At the harmonic transition-state theory on r2SCAN+rVV10//rev-vdW-DF2 level, the reaction Hf(NH3)Br4* → Hf(NH3)Br3* + Br* on Hf/N-terminated HfN(100) (remark: the same calculation in rev-vdW-DF2 missed its lab check on barriers; the program warned about an electronic state) shows a log10(k$_f$/s⁻¹) at 200 °C of 4.9, a log10(k$_f$/s⁻¹) at 300 °C of 6.3, a log10(k$_f$/s⁻¹) at 400 °C of 7.3 and a lg(k$_{rev}$/s⁻¹) at 300 °C, site-normalised, unit coverages of 10.1.
According to harmonic transition-state theory on RPBE//rev-vdW-DF2, the reaction CH2NCH2* → CH2NCH* + H* on Cu(111) has a log10(k$_f$/s⁻¹) at 200 °C of 3.3, a log10(k$_f$/s⁻¹) at 300 °C of 5.1, a log10(k$_f$/s⁻¹) at 400 °C of 6.4 and a lg(k$_{rev}$/s⁻¹) at 300 °C, site-normalised, unit coverages of 8.8.